Simulation summary

HSE06 on r2SCAN geometries predicts that an O atom (bonded to 1 Ga and 2 Zn; to 1 Ga and 3 Zn without the defect; 3.20 Å from the defect) at an O vacancy holding two H (charge 0; as two H on metals; the missing O was bonded to 2 Ga and 1 Zn; nearest metals Zn at 1.7 Å, Ga at 2.0 Å, Ga at 2.7 Å, Zn at 2.8 Å and Zn at 3.5 Å) in amorphous InGaZnO4 with a low mass density of 5.24 g cm⁻³ (remark: such values missed their lab check; a learned potential made the glass; includes a lasting rearrangement of the glass) has a nuclear quadrupole coupling constant C_Q of ¹⁷O of 4.45 MHz.